Q: What does RPBE give for diffusion of the interstitial O along the (114)[1-10] symmetric tilt grain boundary in C11b MoSi2 (remark: not checked against measurements)?
A: The defect segregation energy, E_seg, from the MoSi₂ bulk to the boundary (negative for attraction) is -2.51 eV.